At the rev-vdW-DF2 level, the reaction RuCp2* → Ru(cyclo[CCHCHCHCH])(Cp)* + H* on Ru(0001) precovered with 3.8 NH per nm² (1.59 nm² cell) (remark: this method missed its lab check on clean surfaces' barriers; it binds differently on the clean surface) shows an energy of the transition state less that on the clean surface, both relative to the gas of 0.54 eV. According to r²SCAN+rVV10//rev-vdW-DF2, NH3(ads) → NH2(ads) + H(ads) on Mo(110) at a PhEt precoverage of 1.7 nm⁻² (1.75 nm² cell, PhEt: ethylbenzene) (remark: the same calculation in rev-vdW-DF2 missed its lab check on clean surfaces' barriers; the search may have missed a lower arrangement of the layer; the clean surface's cell may differ in width) has an energy of the transition state less that on the clean surface, both relative to the gas of 0.21 eV. According to r²SCAN+rVV10//rev-vdW-DF2, the reaction NH3* → NH2* + H* on Rh(111) precovered with 1.9 (Cp) per nm² (1.57 nm² cell) (remark: the same calculation in rev-vdW-DF2 missed its lab check on clean surfaces' barriers; the slab's lower magnetic state isn't used; the clean surface's cell may differ in width) has an energy of the transition state less that on the clean surface, both relative to the gas of 0.22 eV. At the r²SCAN+rVV10//rev-vdW-DF2 level, dissociation of adsorbed C2H2 into 2 adsorbed CH on Ir(111) at a Zn precoverage of 15.5 nm⁻² (slab cell with a surface area of 1.03 nm²) (remark: the same calculation in rev-vdW-DF2 missed its lab check on clean surfaces' barriers; the saddle has no imaginary mode on a rigid slab; the clean surface's value is doubtful) shows an energy of the transition state less that on the clean surface, both relative to the gas of 3.93 eV. According to r²SCAN+rVV10//rev-vdW-DF2, the reaction H2* + Cl* → HCl* + H* on Al-terminated θ-CuAl2(001) precovered with 9.6 Cl per nm² (slab cell with a surface area of 1.46 nm²) (remark: the same calculation in rev-vdW-DF2 missed its lab check on clean surfaces' barriers; the layer has a lower arrangement that the search missed; the barrier may be too high, as the path starts above the reactants' lowest state; the surface itself rearranges; may include a further rebuilding of the surface) has an energy of the transition state less that on the clean surface, both relative to the gas of 0.43 eV. At the optB88-vdW//rev-vdW-DF2 level, the dissociation of adsorbed SiH4 into adsorbed SiH3 and H on O-covered, Si-terminated tetragonal MoSi2(112) (12.1 O nm⁻²) (slab cell with a surface area of 1.24 nm²) (remark: the same calculation in rev-vdW-DF2 missed its lab check on clean surfaces' barriers; the layer has a lower arrangement that the search missed; the barrier may be too high, as the path starts above the reactants' lowest state; the surface itself rearranges; the layer rearranges into a higher form than its reference, and a lower one may exist; may include a further rebuilding of the surface; it binds differently on the clean surface) shows an energy of the transition state less that on the clean surface, both relative to the gas of 0.75 eV. At the rev-vdW-DF2 level, the reaction OH* → H* + O* on Al-terminated RuAl(100) precovered with 20.5 O per nm² (slab cell with a surface area of 1.07 nm²) (remark: this method missed its lab check on clean surfaces' barriers; the layer has a lower arrangement that the search missed; the barrier may be too high, as the path starts above the reactants' lowest state; the saddle has no imaginary mode on a rigid slab; the surface itself rearranges; may include a further rebuilding of the surface) shows an energy of the transition state less that on the clean surface, both relative to the gas of 0.66 eV. At the r²SCAN+rVV10//rev-vdW-DF2 level, the reaction HBr* → Br* + H* on Si-terminated C54-TiSi2(111) precovered with 18.4 Si per nm² (slab cell with a surface area of 1.36 nm²) (remark: the same calculation in rev-vdW-DF2 missed its lab check on clean surfaces' barriers; the surface itself rearranges; the layer rearranges into a lower form than its reference; the layer is metastable; a lower path, on which other bonds change too, may exist; the clean surface's value is doubtful) shows an energy of the transition state less that on the clean surface, both relative to the gas of -0.21 eV.